Simulation summary

Crystal; System; Functional; Remark; Result
a free-standing (100) film of 6 cation layers cut from non-polar orthorhombic (Pbcn) Hf0.5Zr0.5O2; indexed on a 4.9 × 5.7 × 5.2 Å cell, Hf and Zr in alternate planes, at -3% biaxial strain, bare; HSE06 on r²SCAN+rVV10 geometries; "this method missed its lab check; it may have no barrier to the lower form; only metastable; the k-mesh can miss a band edge"; "ionization energy (IE) from the bulk VBM to the higher of the two faces' vacuum levels 8.81 eV; ionization energy (IE) from the bulk VBM to the lower of the two faces' vacuum levels 8.54 eV"
slab model of the orthorhombic Pca21 Hf₀.₅Zr₀.₅O₂ (111) surface (free-standing, 6 cation layers); polar axis c, Hf and Zr in alternate planes, with 1 × (OH⁻ added on the positive face and H⁺ added on the negative face), doped with 2 Y for Hf and 1 O vacancy per 45 Å² cell, dopants in the outermost cation layer at the polarization's negative face; one-shot HSE06 on r²SCAN+rVV10 orbitals and geometries; "not checked against measurements; includes a lasting rearrangement of the host; sensitive to the arrangement of H; the k-mesh can miss a band edge"; "ionization potential (IP) on the positive-polarization side 7.35 eV; ionisation potential at the negatively polarised face 5.79 eV; depth of the conduction band minimum below the vacuum level of the positive polar face 2.52 eV; electron affinity (EA) on the face with negative polarisation charge 0.97 eV; calculated bandgap energy (counting any surface states) 4.82 eV"